First-principles data

PBEsol gives interstitial Ru ($\mathrm{Ru_{i}}$) in hafnium(IV) silicate [No. 141] (ground-state configuration along the migration path) (remark: not checked against measurements) a V$_{rel}$ (q = +2, E$_{F}$ = VBM) of 9.0 Å^3 and a trace of the relaxation volume tensor for q = +2, E$_{F}$ at the CBM of 16.3 Å^3. HSE06 predicts that the Mg–S complex ($\mathrm{Mg_{Si}}$–$\mathrm{S_{C}}$) in 4H-carborundum (most favourable atomic arrangement for each defect charge) (remark: not checked against measurements) has a V$_{rel}$ (q = +1, E$_{F}$ = VBM) of 15.3 Å^3, a trace of the relaxation volume tensor for q = +1, E$_{F}$ at the CBM of 15.7 Å^3, a dE_f/dε_∥ ((001) biaxial strain, tension positive, charge state +1, E$_{F}$ = E$_{VBM}$) of -500 meV/%, a strain derivative of the defect formation energy for uniaxial stress along [100] (tensile strain positive), charge state +1, E$_{F}$ at the VBM, minimum over defect orientations of -233 meV/% and an upper limit over orientations of the formation energy vs. tensile strain slope, uniaxial stress along [100], charge +1, Fermi energy at the valence band edge of -180 meV/%. DD-r²SCAN gives the Lu–Cu complex ($\mathrm{Lu_{Hf}}$–$\mathrm{Cu_{i}}$) in monoclinic hafnium dioxide (most favourable atomic arrangement for each defect charge) (remark: not checked against measurements) a V$_{rel}$ (q = 0) of 11.1 Å^3, a strain derivative of the formation energy in charge state 0 under tensile biaxial strain in the (001) plane of -202 meV/% and a strain derivative of the defect formation energy under uniaxial tension along [100], charge state 0 of -74 meV/%. HSE06 predicts that the C–Zr complex ($\mathrm{C_{N}}$–$\mathrm{Zr_{Al}}$) in 2H-aluminium nitride (most favourable atomic arrangement for each defect charge) (remark: not checked against measurements) has a V$_{rel}$ (q = +1, E$_{F}$ = VBM) of 11.2 Å^3, a trace of the relaxation volume tensor for q = +1, E$_{F}$ at the CBM of 18.2 Å^3, a dE_f/dε_∥ ((001) biaxial strain, tension positive, charge state +1, E$_{F}$ = E$_{VBM}$) of -247 meV/% and a strain coefficient of the formation energy for uniaxial stress along [100], tension positive, charge state q = +1, E$_{F}$ = VBM of -88 meV/%. r²SCAN predicts that Cd on Ga's site in beta-Ga2O3 [C2/m] (in its lowest form at each charge) (remark: not checked against measurements) has a V$_{rel}$ (q = 0) of 9.8 Å^3. r²SCAN predicts that In on Sn's site next to N on O's site in rutile SnO2 [P42/mnm] (in its lowest form at each charge) (remark: the pair may not be bound; not checked against measurements) has a V$_{rel}$ (q = -1, E$_{F}$ = VBM) of 7.8 Å^3 and a trace of the relaxation volume tensor for q = -1, E$_{F}$ at the CBM of -0.8 Å^3. DD-r²SCAN gives In on Cd's site in zinc-blende CdTe [F-43m] (in its lowest form at each charge) (remark: not checked against measurements) a V$_{rel}$ (q = +1, E$_{F}$ = VBM) of 6.4 Å^3, a trace of the relaxation volume tensor for q = +1, E$_{F}$ at the CBM of 19.8 Å^3, a dE_f/dε_∥ ((001) biaxial strain, tension positive, charge state +1, E$_{F}$ = E$_{VBM}$) of -11 meV/% and a strain coefficient of the formation energy for uniaxial stress along [110], tension positive, charge state q = +1, E$_{F}$ = VBM of -6 meV/%. HSE06 predicts that Zn on Ga's site next to a vacancy of As in CuAu-I ordered InGaAs2 [P-4m2] (an ordered alloy, in its lowest form at each charge) (remark: not checked against measurements) has a V$_{rel}$ (q = 0) of -11.1 Å^3, a strain derivative of the formation energy in charge state 0 under tensile biaxial strain in the (001) plane of 79 meV/%, a minimum strain derivative of the defect formation energy over orientations, uniaxial tension along [100] of the tetragonal cell, charge state 0 of -28 meV/% and a max ∂E$_{form}$/∂ε for uniaxial stress along tetragonal [100], tension positive, maximum taken over orientations, charge state q = 0 of 105 meV/%. DD-r²SCAN gives F on O's site next to La on Hf's site in HfZrO4 [Pc] (an ordered alloy, in its lowest form at each charge) (remark: not checked against measurements) a V$_{rel}$ (q = -1, E$_{F}$ = VBM) of 16.6 Å^3 and a trace of the relaxation volume tensor for q = -1, E$_{F}$ at the CBM of 14.5 Å^3. r²SCAN gives interstitial N ($\mathrm{N_{i}}$) in zircon (ZrSiO$_{4}$) (ground-state configuration along the migration path) (remark: a rival form or path lies close; not checked against measurements) a V$_{rel}$ (q = -3, E$_{F}$ = VBM) of 6.2 Å^3 and a trace of the relaxation volume tensor for q = -3, E$_{F}$ at the CBM of -7.0 Å^3. DD-r²SCAN predicts that Cl on O's site next to N on O's site in α-Al2O3 [R-3c] (in its lowest form at each charge) (remark: not checked against measurements) has a V$_{rel}$ (q = +1, E$_{F}$ = VBM) of 13.5 Å^3 and a trace of the relaxation volume tensor for q = +1, E$_{F}$ at the CBM of 21.6 Å^3. DD-r²SCAN predicts that Li on Mg's site next to Sc on Mg's site in MgO [Fm-3m] (in its lowest form at each charge) (remark: not checked against measurements) has a V$_{rel}$ (q = 0) of 3.3 Å^3, a min. slope of formation energy vs. (001) biaxial tensile strain across orientational variants of the defect, charge 0 of -55 meV/%, a maximum dE_f/dε over defect orientations for biaxial tensile strain in the (001) plane, charge state 0 of -47 meV/%, a rate of change of the formation energy with uniaxial-stress tensile strain along [110], q = 0, lowest value over orientations of -26 meV/% and a dE_f/dε for uniaxial stress ∥ [110] (ε > 0 in tension, q = 0, max. over orientations) of -20 meV/%. HSE06 predicts that the Ca–H complex ($\mathrm{Ca_{Ga}}$–$\mathrm{H_{i}}$) in wurtzite gallium mononitride [No. 186] (most favourable atomic arrangement for each defect charge) (remark: not checked against measurements) has a V$_{rel}$ (q = +1, E$_{F}$ = VBM) of 14.0 Å^3, a trace of the relaxation volume tensor for q = +1, E$_{F}$ at the CBM of 20.1 Å^3, a dE_f/dε_∥ ((001) biaxial strain, tension positive, charge state +1, E$_{F}$ = E$_{VBM}$) of -309 meV/%, a strain derivative of the defect formation energy for uniaxial stress along [100] (tensile strain positive), charge state +1, E$_{F}$ at the VBM, minimum over defect orientations of -108 meV/% and an upper limit over orientations of the formation energy vs. tensile strain slope, uniaxial stress along [100], charge +1, Fermi energy at the valence band edge of -101 meV/%. HSE06 gives Y on Ge's site next to interstitial H in alpha-quartz GeO2 [P3121] (in its lowest form at each charge) (remark: not checked against measurements) a V$_{rel}$ (q = 0) of 24.5 Å^3, a strain derivative of the formation energy in charge state 0 under tensile biaxial strain in the (001) plane of -87 meV/%, a rate of change of the formation energy with uniaxial-stress tensile strain along [100], q = 0, lowest value over orientations of -73 meV/% and a dE_f/dε for uniaxial stress ∥ [100] (ε > 0 in tension, q = 0, max. over orientations) of 26 meV/%. r²SCAN predicts that one I atom captured by the N monovacancy in tantalum(III) nitride [No. 187] (I coordination: 6 Ta + 8 N) (remark: rough, from a coarse k-mesh) has a V$_{rel}$ of 21.0 Å^3. r²SCAN predicts that one O atom captured by the Zr monovacancy in zirconium boride [No. 191] (O in 2-fold B coordination) (remark: rough, from a coarse k-mesh) has a V$_{rel}$ of 1.2 Å^3.